[LAK on r2SCAN geometries] amorphous InGaZnO4, O atom (bonded to 1 In, 1 Ga and 2 Zn; 3.00 Å from the defect) at interstitial H (charge +1; as a hydroxyl; nearest metals Zn at 2.3 Å, Zn at 2.3 Å, Zn at 2.6 Å, Zn at 2.6 Å and In at 2.8 Å) (remark: such values missed their lab check; a learned potential made the glass): ¹⁷O QCC (C_Q) = -3.57 MHz